{"formula": "ZrHfMg", "sg": "P4/nmm", "xc": "r2SCAN meta-GGA", "bulk modulus [GPa]": 72}